non-crystalline InGaZnO4, O atom (of a hydroxyl; neighbours Ga at 2.11 Å (which has 5 O), Zn at 2.11 Å (6 O), In at 2.19 Å (5 O); H at 0.969 Å; 0.97 Å from the defect) at interstitial H (charge +1; as a hydroxyl; nearest metals Ga at 2.6 Å, In at 2.6 Å, Zn at 2.6 Å, Zn at 2.9 Å and Ga at 3.2 Å) by HSE06 ΔSCF on r2SCAN geometries (remark: a learned potential made the glass; includes a lasting rearrangement of the glass; without the cell's charged background, about 0.2 eV higher per unit of positive charge) -> O 1s chemical shift in binding energy, referenced to the average of all O sites in the defect-free film 1.43 eV